Simulation summary

HSE predicts that MoGa3 (Pm-3m) has a ΔE_f of 0.09 eV/atom.